* Sc2PBr2Cl (space group Pmmm): LDA (remark: doubtful: it includes the strain energy of another functional's geometry) energy of mixing ΔE_mix (reference states: Sc2PBr3 and Sc2PCl3, both in space group P4/mmm) 21.30 meV per atom